Calculated properties

ordered Hf4.5Ti0.5In (P4/mmm), substitutional zirconium impurity at the hafnium site (Zr(Hf)) (site 2 of 4), sublattice concentration 1/18 by DFT-HSE06 => DOS near E_F (about ±0.4 eV) 0.804 states/eV per atom
GaRh4Sc2Zn (P4/mmm) by r2SCAN+SOC => DOS near E_F (about ±0.4 eV) 0.314 states/eV per atom
Cr3Cu2SbSe8 (R-3m) by OFR2 => DOS near E_F (about ±0.4 eV) 0.345 states/eV per atom, spin polarization P close to the Fermi level 22.09 %, largest on-site spin moment 2.951 μ_B
ordered Hf0.5Zr0.5NbN2 (P3m1), substitutional bismuth impurity at the niobium site (Bi(Nb)) (site 1 of 2), sublattice concentration 1/8 by DFT-PBEsol => DOS near E_F (about ±0.4 eV) 0.288 states/eV per atom
Zr2Ge (P31m), neutral Zr vacancy (11-fold site), 27-atom cell by r2SCAN+rVV10 => DOS near E_F (about ±0.4 eV) 0.726 states/eV per atom
Ca3HfPd4 (P4/mmm), Zr substituting for Hf, 1 in 4 by r2SCAN+SOC (remark: doubtful) => DOS near E_F (about ±0.4 eV) 0.484 states/eV per atom
Fe4Co3Ni (R-3m), neutral Ni vacancy, 32-atom cell by DFT-r2SCAN => DOS near E_F (about ±0.4 eV) 0.639 states/eV per atom, spin polarization P close to the Fermi level -58.34 %, total spin magnetic moment of the cell 72.97 μ_B, largest on-site spin moment 3.165 μ_B
CaNPt (P42/mmc) by DFT-r2SCAN => DOS near E_F (about ±0.4 eV) 0.288 states/eV per atom
AuIr2Si2 (I4/mmm) by optB86b-vdW => DOS near E_F (about ±0.4 eV) 0.208 states/eV per atom
Au6NbNi (P4/mmm) by MS-B86bl => DOS near E_F (about ±0.4 eV) 1.150 states/eV per atom, spin polarization P close to the Fermi level -13.73 %, largest on-site spin moment 0.249 μ_B
Ta3PbS6 (P63/mcm), neutral Ta vacancy (site 2 of 2), 40-atom cell by SOGGA => DOS near E_F (about ±0.4 eV) 0.334 states/eV per atom
NbSe2 (P63/mmc), substitutional copper impurity at the niobium site (Cu(Nb)) (site 2 of 2), sublattice concentration 1/12 by GFN1-xTB (tight binding) (remark: doubtful: it relaxed to a cell whose proportions differ from the given one's by over 8%) => DOS near E_F (about ±0.4 eV) 1.019 states/eV per atom
Pt2Si (I4/mmm), substitutional tin impurity at the platinum site (Sn(Pt)), sublattice concentration 1/16 by DFT-PBEsol => DOS near E_F (about ±0.4 eV) 0.368 states/eV per atom
Pd7Rh2 (P-31m) by HISS => DOS near E_F (about ±0.4 eV) 1.100 states/eV per atom
AlCu4GaScTi (P4/mmm), substitutional zinc impurity at the copper site (Zn(Cu)), sublattice concentration 1/16 by DFT-HSE06 => DOS near E_F (about ±0.4 eV) 0.231 states/eV per atom
Bi2SrZn (I4/mmm) by DFT-r2SCAN (remark: doubtful) => DOS near E_F (about ±0.4 eV) 0.180 states/eV per atom
MnHfAs2 (P-3m1), Si substituting for As (next to 3 Hf and 3 Mn), 1 in 16 by DFT-PBEsol => DOS near E_F (about ±0.4 eV) 0.535 states/eV per atom, spin polarization P close to the Fermi level -7.57 %, largest on-site spin moment 3.108 μ_B
C4MoNbTi6 (R3m), neutral hydrogen interstitial defect (H(i)), 24 atoms per supercell by HSEsol => DOS near E_F (about ±0.4 eV) 0.486 states/eV per atom
CaCu4Rh (F-43m), substitutional nickel impurity at the copper site (Ni(Cu)), sublattice concentration 1/16 by DFT-r2SCAN => DOS near E_F (about ±0.4 eV) 0.435 states/eV per atom
AuPd5Sr8 (I-4) by DFT-HSE06 => DOS near E_F (about ±0.4 eV) 0.418 states/eV per atom
NTi4 (Cmmm), substitutional arsenic impurity at the nitrogen site (As(N)), sublattice concentration 1/6 by DFT-HSE06 => DOS near E_F (about ±0.4 eV) 0.476 states/eV per atom
Pd7Sc3 (P-1), substitutional cadmium impurity at the palladium site (Cd(Pd)) (site 4 of 4), sublattice concentration 1/21 by DFT-r2SCAN => DOS near E_F (about ±0.4 eV) 0.300 states/eV per atom
Ta3VCu2 (Amm2) by DFT-r2SCAN => DOS near E_F (about ±0.4 eV) 0.785 states/eV per atom, enthalpy of mixing ΔH_mix from the Fmmm end members V2Cu and Ta2Cu 27.97 meV per atom
BiHfTi2 (P21/m) by DFT-r2SCAN => DOS near E_F (about ±0.4 eV) 0.741 states/eV per atom